Simulation summary

amorphous InGaZnO4, O atom (bonded to 1 In, 1 Ga and 1 Zn; 2.52 Å from the defect) at interstitial H (charge +1; as a hydroxyl; nearest metals Ga at 2.4 Å, Zn at 2.5 Å, Zn at 2.7 Å, Zn at 2.8 Å and Ga at 2.9 Å); r2SCAN (remark: not checked against measurements; a learned potential made the glass; includes a lasting rearrangement of the glass; without the cell's charged background, about 0.2 eV higher per unit of positive charge; with the core hole its sign may differ); initial-state contribution to the O 1s binding energy shift from the average over O atoms in the defect-free film: -0.04 eV; defect-induced initial-state shift in the O 1s binding energy of the same atom: -0.03 eV